First-principles data

According to r²SCAN, N₃Ta₂W (P3) (biaxial ε∥ = -3%, (0001) plane) has an electronic DOS in a window of about ±0.4 eV centered on the Fermi energy of 0.382 states/eV per atom, a strain energy per atom of 43.15 meV/atom and an average of the two in-plane principal stresses (tension taken as positive) of -20.55 GPa.
At the BEEF-vdW level, ordered KTa₀.₅Nb₀.₅O₃ (Fm-3m) shows a formation energy from the elements of -2.64 eV atom⁻¹.
According to PET-OMat-S (machine-learned potential), orthorhombic PW (strained +1.8% in shear between [001] and [100]) has a strain energy per atom of 2.208 meV/atom and a shear component of the stress tensor of 2.633 GPa.
At the MACE-MPA-0 (machine-learned potential) level, wurtz-stannite Ag₂GeHgS₄ (Pmn2₁) shows a wavenumber of the lowest-lying optical phonon at the Brillouin zone centre (negative if imaginary) of 25.47 1/cm.
According to LDA, Au₂Co₂CuSb (P-6m2) has a total magnetic moment per atom of 0.29 μB per atom.
According to HSE, Ge₄PdRu₇ (P-3m1) has a total magnetic moment per atom of 0.23 μB per atom.
According to GGA-PBEsol, TiNbPd8 (P4/m) has a density ρ of 11.17 g/cm3, a ⟨dNN⟩ of 2.732 Å, a lattice constant a of 6.201 Å, a cell parameter along the c axis of 3.837 Å and an average distance from the Pd site to its 12 nearest neighbors of 2.755 Å.
According to GGA-PBEsol, GaBN2 (P3m1) has a B0 of 246 GPa.
At the r²SCAN level, ordered AlAs₀.₈Sb₀.₂ (R-3m) shows an atomic volume of 19.3 Å^3/atom.
At the HSE level, AgPt₂Sc₃ (P4/mmm) (remark: doubtful: it includes the strain energy of another functional's geometry) shows a formation energy from the elements of -1.04 eV atom⁻¹.
According to r²SCAN, InNi₄SbSn₂ (Pmm2) has a θD^el of 293.0 K.
At the r²SCAN level, NaCuMnSe2 (Cm) shows a largest atomic spin magnetic moment of 4.250 Bohr magnetons.
According to LDA, NiRu (Pm-3m) has an electronic DOS in a window of about ±0.2 eV centered on the Fermi energy of 1.124 states/eV per atom and a mean carrier speed at the Fermi energy of 4.231 10⁵ m/s.
At the EAM (force field) level, Co₂PtTi (P2₁/m) shows an atomic volume of 13.4 Å^3/atom.
At the GGA-PBEsol level, AgI₆Na (P-1) (biaxial ε∥ = +0.75%, (001) plane) shows an atomic volume of 41.0 Å^3/atom.
At the r2SCAN+SOC level, CsVCl6 (F-43m) shows an atomic volume of 33.0 Å^3/atom.